Calculated properties

r²SCAN run on L12 Ni₃Mn (No. 221), Li_Ni, 1 out of 24 finished: electronic density of states near the Fermi level (within about 0.4 eV) = 0.677 states/eV per atom, spin polarization ratio near the Fermi energy = -30.30 %, net spin magnetisation per cell = 43.68 Bohr magnetons, maximum atom-resolved spin moment = 3.658 Bohr magnetons
PBEsol run on alpha-cristobalite GeO2 (P41212), W substituting for Ge, 1 in 8 (remark: doubtful: the moment doesn't fit the electron count, so bands are partly filled on this k-mesh) finished: net spin magnetisation per cell = 1.712 Bohr magnetons, maximum atom-resolved spin moment = 1.028 Bohr magnetons
HSEsol+SOC run on Bi2Sb2S3Te3 (Pm), sheet, 2 layers (remark: doubtful: the gap is so narrow that the bands may be inverted) finished: harmonic average of the effective mass of holes over crystal directions = 0.801 m₀
HSE06 run on ordered Ga₀.₇₅Al₀.₂₅As (No. 160), neutral Ga_Al (site 2 of 2), calculated in a cell of 48 atoms finished: theoretical maximum gap around the Fermi energy = 1.532 eV, theoretical HOMO-LUMO gap = 1.532 eV; vs experiment: Ga0.75Al0.25As (alloy, F-43m): band gap = 1.81 eV (film, 300 K, direct, reflectivity)
HSE06 run on Fe4Pt4Ni (I4/mmm), (100) surface, 8.1 Å film finished: electronic density of states near the Fermi level (within about 0.2 eV) = 0.430 states/eV per atom, spin polarization ratio near the Fermi energy = -39.34 %, maximum atom-resolved spin moment = 3.434 Bohr magnetons
r²SCAN run on Sr4IrS6 (R-3c) (remark: doubtful: the average over energy may be far from the value at the Fermi level itself, and can even change the other way) finished: electronic density of states near the Fermi level (within about 0.4 eV) = 0.556 states/eV per atom
r²SCAN run on ordered Sn₀.₃₁₂₅Ge₀.₁₂₅Si₀.₅₆₂₅ (No. 1), neutral Vac_Sn (site 5 of 5), calculated in a cell of 32 atoms finished: average nearest-neighbor outward relaxation at the defect site = -0.304 angstrom, max. displacement of host atoms = 1.050 angstrom
PBEsol run on HgCd₇Se₇Te (No. 8), neutral Hᵢ, vs. pure elements, 32 atoms/cell finished: formation energy = 1.2 eV
N12 run on In₂Ag₃AuNi₆ (No. 156) finished: volume = 16 Å³/atom
PET-OMat-S (machine-learned potential) run on W2Ni5Pt (C2), middle pair finished: energy of the pair relative to the two isolated defects = -0.385 eV
TM run on GaZr₂N (No. 194) finished: electronic density of states near the Fermi level (within about 0.4 eV) = 0.360 states/eV per atom
AM05 run on GeSi₅ (No. 3), In_Ge, 1 out of 8 (remark: doubtful: it includes the strain energy of another functional's geometry) finished: ΔE_sub = 1.3 eV
PET-OMAD-S (machine-learned potential) run on SrLaCuSe3 (P21/m) finished: lowest Γ-point phonon frequency excluding acoustic modes (imaginary reported as negative) = 37.05 cm-1
HSEsol+SOC run on ruthenium dinitride (No. 58), (100) surface, film thickness 10.2 Å (remark: doubtful: it includes the strain energy of another functional's geometry) finished: surface energy σ = 2.9 J/m^2
HSE06 run on K₂BC₃N₃ (No. 43), O_N (5-fold site), 1 out of 12 (remark: doubtful: the result may have an error that comes from the set-up or the analysis) finished: theoretical maximum gap around the Fermi energy = 2.440 eV
PET-OMat-S (machine-learned potential) run on Ga₅Ir₆Hf (No. 71), neutral Ir_Ga (next to 6 Ga and 8 Ir), vs. pure elements, 24 atoms/cell finished: formation energy = 1.3 eV
PBEsol run on Au₄ZrSc₅ (No. 123) finished: bulk elastic modulus = 103 GPa
PBEsol run on V₆Ge₂P (No. 157), neutral Va_Ge, calculated in a cell of 27 atoms finished: electronic density of states near the Fermi level (within about 0.4 eV) = 0.801 states/eV per atom
PBEsol run on Nb3W2Mo4 (P-3m1), (10-10) surface, 11.7 Å film (remark: doubtful) finished: electronic density of states near the Fermi level (within about 0.2 eV) = 0.744 states/eV per atom
r²SCAN run on huanzalaite (magnesium tungstate), Sc_Mg, 1 out of 4 finished: ΔE_sub = -1.0 eV
MGGAC run on molybdenum dioxide, slab cut parallel to the (111) plane, with a thickness of about 8 Å finished: net magnetization = 0.7 μB/atom
r²SCAN run on Bi₃Ca₄SbO₁₄ (No. 12) finished: me* = 0.32 m₀
r2SCAN+D3(BJ)-ATM run on ZrCaTeO₆ (No. 149), H_O, 1 out of 18 finished: ΔE_sub = 4.4 eV
r²SCAN run on Zn₃Cu₂Y (No. 191), Cd_Cu, 1 out of 12 finished: electronic density of states near the Fermi level (within about 0.4 eV) = 0.421 states/eV per atom
HSE06 run on Al₂Mg₆Sr (No. 123) finished: volume = 24 Å³/atom
PBEsol+U run on NaLiZnO2 (P3m1), In substituting for Zn, 1 in 9 finished: theoretical maximum gap around the Fermi energy = 1.477 eV, theoretical HOMO-LUMO gap = 0.000 eV
rev-vdW-DF2 run on TiWN (I41md) (remark: doubtful: it includes the strain energy of another functional's geometry) finished: E_form = -0.9 eV/atom
HSE06 run on ordered Be₂Hf₀.₂₅Zr₀.₇₅ (No. 69) finished: volume = 13 Å³/atom
HSE06 run on chromium triiodide, Ti_Cr in a sheet, 1 out of 8 finished: electron affinity χ = 4.4 eV
r2SCAN+SOC run on GaHf₂N (No. 194), (101̄0) surface, film thickness 11.0 Å finished: electronic density of states near the Fermi level (within about 0.2 eV) = 0.436 states/eV per atom
HISS run on Co₃Fe (No. 166), (112̄0) surface, film thickness 3.7 Å finished: theoretical Eg = 0.0 eV
r²SCAN run on Al₂RuMo₅ (No. 115) finished: lattice parameter along the a axis = 4.914 angstrom, unit-cell edge length c = 4.940 angstrom